{"formula": "ZrO2 in the polar orthorhombic Pca2_1 structure with V replacing 12.5% of the cations and 3.12% of the cation sites left empty for charge compensation", "case": "stress-free, one quasi-random Zr27V4O64 cell, uniform polarization reversal through the tetragonal structure", "xc": "r²SCAN+rVV10", "remark": "not checked against measurements; the tetragonal structure is distorted", "ΔEsw (switching barrier) [meV per formula unit]": 70.3, "total energy change on polarization reversal with the dopant configuration frozen [meV per formula unit]": 46.5, "Ps = ΔP/2 along the c axis [μC cm⁻²]": 38.3}
{"formula": "Zr-doped Pca21 HfO2, 25% of cation sites, with (100)-layered dopants occupying adjacent cation planes in sequence", "case": "stress-free, Hf24Zr8O64 cell, lowest unconstrained path found for polarization reversal in 32 formula units", "xc": "r²SCAN+rVV10", "remark": "not checked against measurements", "ΔEsw (switching barrier) [meV per formula unit]": 57.0}
{"formula": "gadolinium-doped ZrO2 in the polar Pca2_1 phase, Gd on 6.25% of cation sites with compensating V_O on 1.56% of O sites", "case": "(111) film at +1% biaxial strain, one quasi-random Zr30Gd2O63 cell, uniform polarization reversal through the tetragonal structure", "xc": "r2SCAN", "remark": "not checked against measurements; the tetragonal structure is distorted", "ΔEsw (switching barrier) [meV per formula unit]": 23.9, "total energy change on polarization reversal with the dopant configuration frozen [meV per formula unit]": 11.6, "Ps = ΔP/2 along the c axis [μC cm⁻²]": 43.6}
{"formula": "polar orthorhombic (Pca21) ZrO2 with In on 6.25% of the cation sites and Ta on 6.25% of the cation sites", "case": "stress-free, one quasi-random Zr28In2Ta2O64 cell, lowest unconstrained path found for polarization reversal in 32 formula units", "xc": "LDA", "remark": "not checked against measurements", "ΔEsw (switching barrier) [meV per formula unit]": 35.2}
{"formula": "boron-doped wurtzite Al0.75Sc0.25N (8.33% of cation sites)", "case": "(0001) film at +2% biaxial strain, one quasi-random Al32Sc12B4N48 cell, lowest unconstrained path found for polarization reversal in 48 formula units", "xc": "PBEsol", "remark": "not checked against measurements", "ΔEsw (switching barrier) [meV per formula unit]": 44.0}
{"formula": "scandium-doped wurtzite AlN (50% of cation sites)", "case": "(0001) film at -1% biaxial strain, one quasi-random Al24Sc24N48 cell, lowest unconstrained path found for polarization reversal in 48 formula units", "xc": "r²SCAN+rVV10", "remark": "not checked against measurements", "ΔEsw (switching barrier) [meV per formula unit]": 49.6}
{"formula": "wurtzite AlN with Be on 16.7% of the cation sites and Hf on 16.7% of the cation sites", "case": "stress-free, one quasi-random Al32Be8Hf8N48 cell, uniform polarization reversal through the layered hexagonal structure", "xc": "r²SCAN+rVV10", "remark": "not checked against measurements", "ΔEsw (switching barrier) [meV per formula unit]": 163.1, "total energy change on polarization reversal with the dopant configuration frozen [meV per formula unit]": -3.9, "Ps = ΔP/2 along the c axis [μC cm⁻²]": 119.5}
{"formula": "polar orthorhombic (Pca21) ZrO2 with Mg on 3.12% of the cation sites and compensating vacancies on 1.56% of the O sites", "case": "(111) film at +2% biaxial strain, one quasi-random Zr31MgO63 cell, uniform polarization reversal through the tetragonal structure", "xc": "r2SCAN", "remark": "not checked against measurements", "ΔEsw (switching barrier) [meV per formula unit]": 19.9, "total energy change on polarization reversal with the dopant configuration frozen [meV per formula unit]": 5.6, "Ps = ΔP/2 along the c axis [μC cm⁻²]": 40.7}